## Ag$_{2}$ZnSiO$_{4}$ in Pc
r2SCAN+rVV10 results
density: 6.06 g/cm³
energy above competing phases: 10 meV/atom
cohesive energy: 4.66 eV/atom

## Pd$_{32}$C in Pm$\bar{3}$m, without spin polarization
r2SCAN+rVV10 results
energy of formation: 0.02 eV per atom

## (010)-oriented Ca$_{2}$Zn$_{5}$Si surface in Cmcm
r2SCAN results
work function: 3.25 eV

## (001)-oriented Ta$_{2}$Te surface in P4/nmm
r2SCAN+rVV10 results
work function: 3.79 eV

## (10$\bar{1}$0)-oriented Ag$_{5}$Pb$_{2}$O$_{6}$ surface in P$\bar{3}$1m
r2SCAN results
adsorption energy of H2O by r2SCAN: -0.86 eV
adsorption energy of NH3 by r2SCAN: -1.03 eV
adsorption energy of H2O less that of NH3 by r2SCAN: 0.162 eV

## W$_{8}$Cr in I4/mmm
r2SCAN results
net moment: 0.00 μB per atom

## Ba2HoTaO6 in Fm-3m
r2SCAN results
remark: 4f levels left out
calculated least direct gap: 4.01 eV

## Li$_{2}$ZrI$_{6}$ in P$\bar{3}$1m
r2SCAN+rVV10 results
mean surface energy of the equilibrium shape: 0.16 J/m²
share of the equilibrium shape on its main form of face: 31 %
flatness of the equilibrium shape: 1.71
elongation of the equilibrium shape: 1
sphericity of the equilibrium shape: 0.89
formation energy of a 5 nm particle: -1.170 eV per atom

## (101)-oriented SrIr$_{2}$Al$_{9}$ surface in I4$_{1}$/amd
r2SCAN results
surface energy: 0.99 J/m²

## PbHf(BO$_{3}$)$_{2}$ in R$\bar{3}$
r2SCAN results
bulk modulus: 116 GPa

## Au2TlBi4 in P42/mnm, (100) surface
r2SCAN results
adsorption energy of OH by r2SCAN: 0.33 eV
adsorption energy of OOH by r2SCAN: 3.70 eV
adsorption energy of OH less that of OOH by r2SCAN: -3.371 eV

## BaZn2O3 in Immm
r2SCAN results
density: 6.57 g/cm³
energy above competing phases: 23 meV/atom
cohesive energy: 4.26 eV/atom

## Ge$_{3}$TeSe$_{2}$ in P3m1
HSE06+D3 results
energy of formation: -0.17 eV per atom

## LaAgOSe in P4/nmm
r2SCAN+rVV10 results
volume: 19.7 Å³ per atom

## alpha-Li$_{3}$BN$_{2}$
HSE06 results
calculated least direct gap: 5.23 eV

## Li$_{12}$Fe$_{4}$SbO$_{3}$(HPO$_{4}$)$_{3}$(PO$_{4}$)$_{4}$(OH) in P1, gap: own, wavelength: 589, thickness: 500
r2SCAN+U with independent particles and r2SCAN+U's gap, at 589 nm results
refractive index at 589 nm, if that lies below the direct gap: 1.77
birefringence at 589 nm, if that lies below the direct gap: 0.108

## (110)-oriented FeRh$_{5}$Al$_{4}$ surface in P4/mmm
r2SCAN results
surface energy: 2.07 J/m²

## Cd2AuAlS4 in I-42m
DD-RSH-CAM with spin-orbit coupling results
calculated excess of the least direct gap over the band gap by DD-RSH-CAM: 0.01 eV

## Mg$_{5}$Au$_{2}$Cd$_{4}$ in Pbam
r2SCAN results
net moment: 0.00 μB per atom

## Ag$_{4}$HgGe$_{2}$S$_{7}$ in Cc
DD-r2SCANH with spin-orbit coupling results
excess of the least direct gap over the band gap by DD-r2SCANH: 0.06 eV

## Ag3Au7 in C2/m
r2SCAN results
volume: 17.4 Å³ per atom

## antiperovskite Ti$_{3}$AlN
r2SCAN results
net moment: 0.00 μB per atom

## Mn$_{4}$RuSi$_{3}$ in P$\bar{3}$1m
r2SCAN results
bulk modulus: 153 GPa

## GdZnGe in P63/mmc
r2SCAN+rVV10 results
surface energy of the lowest termination of the easiest face: 1.36 J/m²